| Formula | System | Method | Remark | Result |
|---|---|---|---|---|
| TiN (100), bare | MoCl5 adsorbed on a full inhibitor layer of 2,2,6,6-tetramethyl-3,5-heptanedione (enol) (bound by Hthd → C11H19O2* + ½ H2; 1.7 per nm²), 1.78 nm² cell, gas at 10 Pa | transition-state theory on rev-vdW-DF2//r2SCAN+rVV10 | not checked against measurements; with estimated vibrations | log10 θ<sub>eq</sub> of the intact molecule at 400 °C, neglecting reactions 0.0 |
| bare W(110) | reaction C5H15N2Si* → CH3* + C4H12N2Si* at a full inhibitor layer of tris(dimethylamino)(methyl)silane (bound by SiMe(NMe2)3 → SiC5H15N2* + C2H6N*; 1.3 per nm²), 1.48 nm² cell | transition-state theory on optB88-vdW//r2SCAN+rVV10 | r2SCAN+rVV10 missed its lab check on layers' densities and losses; a higher saddle may lie on the way; with estimated vibrations | k<sub>B</sub> T² d ln k<sub>fwd</sub>/dT at 250 °C 1.13 eV; log10(k<sub>f</sub>/s⁻¹) at 250 °C 2.0; log₁₀ of the forward reaction rate per surface site (s⁻¹) at 250 °C, back reaction ignored 2.0 |
| amorphous WO<sub>3</sub> with an OH density of 4.1 nm⁻², as a model of native W oxide | reaction C5H13O2Si* + H2O → C5H14O3Si + H* at a full inhibitor layer of trimethoxy(propyl)silane (bound by Si(nPr)(OMe)3 + H* → SiC5H13O2* + CH4O; 2.0 per nm²), 1.46 nm² cell | optB88-vdW//r2SCAN+rVV10 | r2SCAN+rVV10 missed its lab check on layers' densities and losses; one patch of a glass that a learned potential made | E<sub>TS</sub> − E<sub>IS</sub>, with the adsorbed state as initial state (IS) 0.99 eV; transition-state energy relative to the separated reactants 0.64 eV; energy change of reaction from isolated reactants to adsorbed products -0.18 eV; overall reaction energy, separated reactants to separated products 1.22 eV; product desorption energy 1.40 eV |
| bare Cu(111) surface | reaction C3H4F3S* → C3H4F3* + S* at a full inhibitor layer of CF3C2H4SH (bound by CF3C2H4SH → C3H4SF3* + ½ H2; 6.1 per nm²), 1.48 nm² cell | transition-state theory on rev-vdW-DF2//r2SCAN+rVV10 | r2SCAN+rVV10 missed its lab check on layers' densities and losses; a structure isn't fully relaxed; with estimated vibrations | k<sub>B</sub> T² d ln k<sub>fwd</sub>/dT at 250 °C 1.39 eV; log10(k<sub>f</sub>/s⁻¹) at 250 °C -0.4; log₁₀ of the forward reaction rate per surface site (s⁻¹) at 250 °C, back reaction ignored -0.4 |
| amorphous HfO<sub>2</sub> with 6.7×10¹⁴ OH/cm² | tetraisopropoxohafnium adsorbed on a full inhibitor layer of acetic acid (bound by AcOH + OH* → C2H3O2* + H2O; 6.7 per nm²), less one molecule per cell,, 1.19 nm² cell | r2SCAN+rVV10 | not checked against measurements; a better pose may have been missed; crowded by its periodic images; one patch of a glass that a learned potential made | molecular adsorption energy, E(surface + molecule) − E(surface) − E(molecule) -0.87 eV |
| bare (001) face of TiSi<sub>2</sub> in the C54 structure (Strukturbericht notation) | reaction Hf(MeCp)2Me2 → Hf(MeCp)2Me* + Me* (Hf(MeCp)2Me2 = dimethylbis(methylcyclopentadienyl)hafnium), 1.57 nm² cell, gas at 10 Pa | transition-state theory on optB88-vdW//r2SCAN+rVV10 | r2SCAN+rVV10 missed its lab check on sticking probabilities; includes a rearrangement of the surface; its electronic state is in doubt; other bonds change too; the product can fall back, so it assumes a further step that takes 1 s; the saddle may be that of another motion; the slab has a lower form | log10(r<sub>net</sub> / s⁻¹) per site at 150 °C, competing reactions neglected 2.0; log10(r<sub>net</sub> / s⁻¹) per site at 250 °C, competing reactions neglected 1.4; log10(r<sub>net</sub> / s⁻¹) per site at 350 °C, competing reactions neglected 0.2; log10(r<sub>net</sub> / s⁻¹) per site at 450 °C, competing reactions neglected -1.8 |
| amorphous Al<sub>2</sub>O<sub>3</sub> with 7.2×10¹⁴ OH/cm² | reaction C8H11O3Si* + H2 → C8H12O3Si + H* at a full inhibitor layer of trimethoxy(phenyl)silane (bound by SiPh(OMe)3 + H* → SiC8H11O2* + CH4O; 1.8 per nm²), 1.11 nm² cell | optB88-vdW//r2SCAN+rVV10 | r2SCAN+rVV10 missed its lab check on layers' densities and losses; crowded by its periodic images; one patch of a glass that a learned potential made; the slab has a lower form | E<sub>TS</sub> − E<sub>IS</sub>, with the adsorbed state as initial state (IS) 1.97 eV; transition-state energy relative to the separated reactants 1.85 eV |
| wurtzite CoO(0001) with 5.7 bridging OH per nm² (a model of cobalt's native oxide) | (1,3-cyclohexadiene)(p-cymene)ruthenium adsorbed, 1.40 nm² cell | rev-vdW-DF2//r2SCAN+rVV10 | not checked against measurements; this method nearly closes the oxide's gap | molecular adsorption energy, E(surface + molecule) − E(surface) − E(molecule) -0.95 eV |
| (2×1)-reconstructed Si(100) with each dimer capped by one OH and one H (OH groups all on the same side of the row) | RuO4 adsorbed, 1.18 nm² cell | transition-state theory on r2SCAN+rVV10 | not checked against measurements; a lower, reacted state exists; an electron probably moves on adsorption | Arrhenius activation energy of molecular desorption at 250 °C 0.80 eV; log10 of the frequency factor for molecular desorption in s⁻¹ at 250 °C 16.1; log10 k<sub>des</sub> (k<sub>des</sub> in s⁻¹) for desorption of the intact molecule at 150 °C 6.5; log10 k<sub>des</sub> (k<sub>des</sub> in s⁻¹) for desorption of the intact molecule at 250 °C 8.4; log10 k<sub>des</sub> (k<sub>des</sub> in s⁻¹) for desorption of the intact molecule at 350 °C 9.6; log10 k<sub>des</sub> (k<sub>des</sub> in s⁻¹) for desorption of the intact molecule at 450 °C 10.5 |
| bare Mo(110) surface | reaction HfCp2Me2 → C12H15Hf* + H* (by C-H scission; HfCp2Me2 = bis(cyclopentadienyl)dimethylhafnium), 1.12 nm² cell, gas at 10 Pa | transition-state theory on r2SCAN+rVV10 | this method missed its lab check on sticking probabilities; a lower path may exist; other bonds change too; the adsorbed molecule has a nearly broken bond; the saddle may be that of another motion; with estimated vibrations | log10(r<sub>net</sub> / s⁻¹) per site at 150 °C, competing reactions neglected -0.9; log10(r<sub>net</sub> / s⁻¹) per site at 250 °C, competing reactions neglected 1.6; log10(r<sub>net</sub> / s⁻¹) per site at 350 °C, competing reactions neglected 3.2; log10(r<sub>net</sub> / s⁻¹) per site at 450 °C, competing reactions neglected 3.9 |
| OH-terminated a-MoO<sub>3</sub> (4.1 OH/nm²) as a model for molybdenum native oxide | reaction O-H* + Ru(cymene)(chd) → O-Ru(chd)(cymene·H)* (Ru(cymene)(chd) = (1,3-cyclohexadiene)(p-cymene)ruthenium), 1.46 nm² cell | HSE06-D3(BJ)//r2SCAN+rVV10 | not checked against measurements; a structure isn't fully relaxed; its electronic state is in doubt; one patch of a glass that a learned potential made | adsorbed-product state energy with respect to the isolated reactants (with annealing of the surface) -0.71 eV |
| bare Rh(111) | inhibitor layer of aniline (bound by aniline → C6H6N* + ½ H2), 0.99 nm² cell | r2SCAN+rVV10 | this method missed its lab check on layers' densities and losses | θ<sub>sat</sub>, until sites run out or further molecules gain over 2.0 eV less than the first 3.0 molecules per nm² |